rev-vdW-DF2 gives Si4C3Ge [Pmm2, #25] (+2% biaxial strain parallel to (001)) (remark: doubtful) an energy difference ΔE with respect to the unstrained lattice of 9.012 meV per atom. optPBE-vdW predicts that β-HgS [F-43m, #216] (uniaxial [001] strain of -1%) has an energy difference ΔE with respect to the unstrained lattice of 0.152 meV per atom and a σ_uniaxial (tensile > 0) of -0.165 GPa. PET-OMAD-S (machine-learned potential) gives SnTi2Ca2SiO10 [C2, #5] (+0.75% biaxial strain parallel to (010)) an energy difference ΔE with respect to the unstrained lattice of 0.758 meV per atom and an average of the two in-plane principal stresses (tension taken as positive) of 1.324 GPa. r2SCAN meta-GGA predicts that CdBeSe2 [Cm, #8] (-2.25% biaxial strain parallel to (010)) has an energy difference ΔE with respect to the unstrained lattice of 9.050 meV per atom and an average of the two in-plane principal stresses (tension taken as positive) of -2.908 GPa. DFT (PBEsol) predicts that 2H-CuAlO2 [P63/mmc] (-4.5% uniaxial strain along [1-100], other dimensions held) has an energy difference ΔE with respect to the unstrained lattice of 22.00 meV per atom and a σ_uniaxial (tensile > 0) of -15.42 GPa. DFT (PBEsol) gives MoZnO4 [P21/c, #14] (-1.5% biaxial strain parallel to (001)) an energy difference ΔE with respect to the unstrained lattice of 0.654 meV per atom and an average of the two in-plane principal stresses (tension taken as positive) of -0.228 GPa. DFT (PBEsol) predicts that SrAl4O7 [C2/c] (-2% uniaxial strain along [010]) has an energy difference ΔE with respect to the unstrained lattice of 2.500 meV per atom and a σ_uniaxial (tensile > 0) of -2.993 GPa. PET-OMat-S (machine-learned potential) predicts that antiperovskite Sc3InN [Pm-3m] (-3.6% uniaxial strain along [110]) has an energy difference ΔE with respect to the unstrained lattice of 15.73 meV per atom and a σ_uniaxial (tensile > 0) of -8.052 GPa.